Calculated properties

amorphous indium zinc oxide with an atomic In:Zn ratio of 1:1, Zn atom (neighbours O at 1.93, 1.97 and 2.00 Å; H at 1.68 Å; nearest metal Zn at 2.77 Å; 1.68 Å from the defect) at an O vacancy holding one H (charge +1; as H on metal; the missing O was bonded to 1 In and 2 Zn; nearest metals Zn at 1.7 Å, Zn at 1.9 Å, In at 2.2 Å, Zn at 3.3 Å and Zn at 3.5 Å); r2SCAN (remark: not checked against measurements; a learned potential made the glass; without the cell's charged background, about 0.2 eV higher per unit of positive charge; with the core hole its sign may differ); initial-state chemical shift of the Zn 1s binding energy from its mean in the defect-free film: 1.38 eV; defect-induced initial-state shift in the Zn 1s binding energy of the same atom: 1.28 eV
bare W(110), C atom (bonded to H and 2 C, and to 2 W of the surface; one of 3 alike) of intact adsorbed (benzene)(1,3-cyclohexadiene)ruthenium, coverage 0.88 per nm²; r2SCAN ΔSCF on r2SCAN+rVV10 geometries (remark: its lab check passed, but had no case like this; partly dissociated, with a bond stretched by over 18%); BE(C 1s) relative to the Fermi edge with single-line experimental calibration: 284.32 eV
amorphous Ta₂O₅ surface with an OH density of 4.7 nm⁻², reaction O-H* + O-TiCl3* → (O)2TiCl2* + HCl (later ligand exchange; following O-H* + TiCl4 → O-TiCl3* + HCl; the grafted Ti is bonded to two O and one OH of the surface), 1.27 nm² supercell; r2SCAN+rVV10 (remark: this method missed its lab check on barriers; may be largely strain; one patch of a glass that a learned potential made); E_act: 0.79 eV; barrier for the back reaction of the adsorbed products: 0.39 eV
the reaction SiH2Cl2* → SiH2Cl* + Cl* on Co/Si-terminated CoSi(100) precovered with 1.3 iPr-amd per nm², 1.56 nm² cell, iPr-amd: N,N'-diisopropylacetamidinate; harmonic transition-state theory on optB88-vdW//rev-vdW-DF2 (remark: the same calculation in rev-vdW-DF2 missed its lab check on clean surfaces' barriers; it may split as it lands; the barrier may be too high, as the path starts above the reactants' lowest state); log10 of the forward rate constant in s⁻¹ at 200 °C: 6.2; log10 of the forward rate constant in s⁻¹ at 300 °C: 7.4; log10 of the forward rate constant in s⁻¹ at 400 °C: 8.3
OH-terminated amorphous SiO₂ (4.1 OH nm⁻²), reaction O-H* + O-Pd(acac)* → (O)2Pd* + Hacac (later ligand exchange; following O-H* + Pd(acac)2 → O-Pd(acac)* + Hacac; the grafted Pd is bonded to one O and one OH of the surface), cell area 1.45 nm²; HSE06-D3(BJ)//r2SCAN+rVV10 with a ωB97M-V cluster correction (remark: not checked against measurements; may be largely strain; one patch of a glass that a learned potential made; the initial surface has a lower form); E(separated products) − E(initial state): 3.46 eV; ΔE to the adsorbed products (before desorption): 0.72 eV
W atom inserted into amorphous In₂O₃, charge state +6, averaged over cells; r2SCAN (remark: a learned potential made the glass; a saddle is unconfirmed); Bader charge on the tungsten (W) atom at the migration transition state: 2.96 e; total magnetisation at the diffusion saddle point: 0.0 Bohr magnetons; d_min(W–X), X = any atom, migration saddle point: 1.83 Å; saddle-point strain energy of the amorphous network during migration: 14.80 eV
an O vacancy near the interface of SiO2 on Si0.75Ge0.25(110) strained to Si, 3.4 Å into the amorphous SiO2 from interface 2, at a site bonded to 2 Si; HSE06 (remark: one site in one model; one charge is only metastable; the carrier is trapped on other atoms nearby; its rebonding leaves an atom further out short of a bond; this method missed its lab check); (+1/0) charge transition level above the VBM of Si₀.₇₅Ge₀.₂₅: -1.03 eV; (+1/0) charge transition level below the CBM of Si₀.₇₅Ge₀.₂₅: 1.93 eV; +1/0 trap level above the valence band edge of amorphous SiO₂: 2.83 eV; E_C − E_t (+1/0, a-SiO₂): 4.64 eV
A-type La₂O₃, (V_La–Hf_La) defect complex, charge -1, spin 1/2, about C1 symmetry, nucleus: Hf with 6 O at 2.07 to 2.15 Å, part of the defect, 3.37 Å from the atom with the most spin; DD-PBE0 on HSE06 geometries (remark: this charge is never the stable one; not fully relaxed; the isotropic part lacks core polarization); isotropic component of the ¹⁷⁷Hf hyperfine tensor: -12.8 MHz; dipolar ¹⁷⁷Hf hyperfine coupling constant T (A∥ = a_iso + 2T): 0.83 MHz
hexagonal MoTe₂, point defect Nᵢ, chemical potentials referenced to the elemental phases; HSE06 (remark: not converged with the cell's size; a lower state may be missing; not checked against measurements); formation energy at the VBM for charge state -1: 3.25 eV
Mo-on-Mo(111) thermal ALD (Mo(C5H5)2H2 → O₂ → H₂), doses: 10 Pa for 2 s then 100 Pa for 10 s then 100 Pa for 10 s, with 5 s purges; a mean-field microkinetic model on r2SCAN+rVV10//rev-vdW-DF2 (worse than guessing on published processes) (remark: this model missed its lab check; the precursor already loosens a ligand as it lands; the model has no sink for the precursor's carbon, so any that stays limits growth; saturation is unsure, as dense layers rebuild the surface; no growth of Mo, with solid MoO2 favoured; that may be false, as this functional puts deposition too far uphill); net Mo gain per ALD cycle at a substrate temperature of 100 °C: 0.00 atoms/nm²; net Mo gain per ALD cycle at a substrate temperature of 200 °C: 0.00 atoms/nm²
amorphous oxide with a metal composition of In:Ga:Zn = 2:1:3, O atom (bonded to 1 In, 1 Ga and 2 Zn; 3.02 Å from the defect) at an O vacancy (charge +2; the missing O was bonded to 2 In and 1 Zn; nearest metals In at 2.3 Å, In at 2.5 Å, Zn at 2.8 Å, Ga at 2.9 Å and Ga at 3.0 Å); HSE06 on r2SCAN geometries (remark: such values missed their lab check; a learned potential made the glass); ¹⁷O quadrupole coupling C_Q (eQV_zz/h): 1.74 MHz
hydroxylated α-Al₂O₃(0001) with 15.3 bridging OH/nm², reaction O-H* + (O)2Al(OiPr)* → (O)3Al* + iPrOH (later ligand exchange; following O-H* + AlMe2(OiPr) → O-AlMe(OiPr)* + CH4 and then O-H* + O-AlMe(OiPr)* → (O)2Al(OiPr)* + CH4; the grafted Al is bonded to two O and one OH of the surface), 1.37 nm² supercell; transition-state theory on ωB97M-V//r2SCAN+rVV10 (remark: r2SCAN+rVV10 missed its lab check on barriers; the products lie above the transition state); log10 of k in 1/s for the activated step at a temperature of 100 °C: 2.9; log10 of k in 1/s for the activated step at a temperature of 200 °C: 5.0; log10 of k in 1/s for the activated step at a temperature of 300 °C: 6.4; log10 of k in 1/s for the activated step at a temperature of 400 °C: 7.4